{"formula": "rhombohedral Tl4MnRu3O14", "sg": "R-3m", "case": "neutral V_O", "xc": "DFT (r2SCAN)", "change of the net moment by a vacancy [μB]": -0.09}
{"formula": "rhombohedral Ba2ZrNbO6", "sg": "R-3m", "case": "neutral V_Zr", "xc": "DFT (r2SCAN)", "change of the net moment by a vacancy [μB]": 0.00}
{"formula": "rhombohedral MgB2N2", "sg": "R-3m", "case": "neutral V_N", "xc": "DFT (r2SCAN)", "change of the net moment by a vacancy [μB]": 1}
{"formula": "cubic LuHfN2", "sg": "Fd-3m", "case": "neutral V_N", "xc": "DFT (r2SCAN)", "change of the net moment by a vacancy [μB]": 0.00}
{"formula": "Hf2TaN3", "sg": "I4/mmm", "case": "neutral N vacancy", "xc": "DFT (r2SCAN)", "change of the net moment by a vacancy [μB]": 0.00}
{"formula": "Ca2GaNbO6", "sg": "P21/c", "case": "neutral O vacancy", "xc": "DFT (r2SCAN)", "change of the net moment by a vacancy [μB]": 0.00}
{"formula": "Ba2ThTaO6", "sg": "I4/m", "case": "neutral O vacancy", "xc": "DFT (r2SCAN)", "change of the net moment by a vacancy [μB]": 0.57}
{"formula": "NaCa2SmS4", "sg": "Cmmm", "case": "neutral S vacancy", "xc": "DFT (r2SCAN)", "remark": "4f moments left out", "change of the net moment by a vacancy [μB]": 0.00}
{"formula": "CdAlAsTe", "sg": "Pmn21", "case": "neutral Cd vacancy", "xc": "DFT (r2SCAN)", "change of the net moment by a vacancy [μB]": 1}
{"formula": "hexagonal Zr2GaN", "sg": "P6_3/mmc", "case": "neutral V_Ga", "xc": "DFT (r2SCAN)", "change of the net moment by a vacancy [μB]": 1.45}
{"formula": "monoclinic Sr3Ag2As3", "sg": "C2/c", "case": "neutral V_Sr", "xc": "DFT (r2SCAN)", "change of the net moment by a vacancy [μB]": 0.00}
{"formula": "triclinic MnSb2SiO6", "sg": "P-1", "case": "neutral V_O", "xc": "r²SCAN+U", "change of the net moment by a vacancy [μB]": 0.00}
{"formula": "Nd2O3", "sg": "Ia-3", "case": "neutral Nd vacancy", "xc": "DFT (r2SCAN)", "remark": "4f moments left out", "change of the net moment by a vacancy [μB]": 1}
{"formula": "monoclinic Ca2HfTiO6", "sg": "P2_1/m", "case": "neutral V_O", "xc": "DFT (r2SCAN)", "remark": "unsure", "change of the net moment by a vacancy [μB]": 0.00}
{"formula": "monoclinic Na2Mn2Si2O7", "sg": "P2_1/c", "case": "neutral V_O", "xc": "r²SCAN+U", "change of the net moment by a vacancy [μB]": 0.00}
{"formula": "NaSr3SiS3", "sg": "Pban", "case": "neutral S vacancy", "xc": "DFT (r2SCAN)", "change of the net moment by a vacancy [μB]": 0.00}
{"formula": "hexagonal YN", "sg": "P6_3/mmc", "case": "neutral V_N", "xc": "DFT (r2SCAN)", "change of the net moment by a vacancy [μB]": 0.00}
{"formula": "Hf29TiO32N18", "sg": "Cm", "case": "neutral N vacancy", "xc": "DFT (r2SCAN)", "change of the net moment by a vacancy [μB]": -1}
{"formula": "orthorhombic Nb3Cl7", "sg": "Cmce", "case": "neutral V_Nb", "xc": "r²SCAN+rVV10", "change of the net moment by a vacancy [μB]": 0.99}
{"formula": "monoclinic AuVO4", "sg": "C2/c", "case": "neutral Vac_O", "xc": "DFT (r2SCAN)", "change of the net moment by a vacancy [μB]": 0.00}
{"formula": "monoclinic Li2Mg3ZrO6", "sg": "C2/m", "case": "neutral V_O", "xc": "hybrid DFT (HSE06)", "change of the net moment by a vacancy [μB]": 0.00}
{"formula": "orthorhombic NbO(AsO4)", "sg": "Pna2_1", "case": "neutral V_O", "xc": "DFT (r2SCAN)", "change of the net moment by a vacancy [μB]": 0.00}
{"formula": "tetragonal ZnBe3Te4", "sg": "I-42m", "case": "neutral V_Zn", "xc": "r²SCAN+rVV10", "change of the net moment by a vacancy [μB]": 0.00}
{"formula": "rhombohedral Ba3NiO4", "sg": "R-3", "case": "neutral V_Ni", "xc": "r²SCAN+U", "change of the net moment by a vacancy [μB]": 2}